Simulation summary

the gas-phase reaction Ge(OMe)2 → GeH(OMe) + HCHO by CCSD(T)//PBE0-D3(BJ) (remark: not checked against measurements) → ΔH(298 K) of reaction 189.0 kJ/mol